Calculated properties

When CaScB4 [P6/mmm] is calculated with PET-OMAD-S (machine-learned potential), the VRH shear modulus G is 125.4 GPa, the Young's modulus (Voigt–Reuss–Hill average) is 292.0 GPa, the elastic stiffness constant C11 is 358.9 GPa, the elastic stiffness constant C12 is 52.50 GPa, the elastic stiffness constant C13 is 54.88 GPa and the elastic stiffness constant C33 is 272.3 GPa. We ran OFR2 on a (100)-oriented Ni3GeSi2 surface [P21/m, #11] (d_slab = 11.4 Å) (remark: doubtful: it includes the strain energy of another functional's geometry) and found that its γ_surf is 1.62 J/m^2.